Simulation summary

- hexagonal tungsten ruthenium boride WRuB$_4$ (#187): r2SCAN meta-GGA permittivity at 633 nm (ε1) 7.2, permittivity at 633 nm (ε2) 13